DFT results

Within AM05, Mo substituting for V in Ta2VB6 (R-3m) (1 in 4) (remark: doubtful: it includes the strain energy of another functional's geometry) is found to have a substitution energy E_sub of 1.29 eV.

Within r2SCAN, the Cu_Au defect in TiAu4 (No. 12) (1 in 24) (remark: doubtful: it includes the strain energy of another functional's geometry) is found to have a substitution energy E_sub of 0.17 eV.

The Ta_Nb defect in NbMoSe2Te2 (No. 187) (1 in 4) was studied in r2SCAN (remark: doubtful: it includes the strain energy of another functional's geometry), where its substitution energy E_sub equals 0.10 eV.

Within PBE, the P_Se defect in ZrSe2 (zirconium diselenide) (No. 164) (under +0.75% of biaxial strain in the (0001) plane, 1 in 18) (remark: doubtful: it includes the strain energy of another functional's geometry) is found to have a substitution energy E_sub of 1.71 eV.